Simulation summary

Q: What does r2SCAN give for Pt replacing Ni in hexagonal NiMg5 (space group #189) (1 in every 6 substituted)?
A: The ΔE_sub is -2.2 eV.

Task: estimate the LDA result for a neutral Se antisite on the Sn site in rhombohedral Sn3Ag4Se8 (space group #166) (30-site supercell, all Δμ = 0 relative to the elemental phases) (remark: doubtful: it includes the strain energy of another functional's geometry).
Answer: formation energy 1.7 eV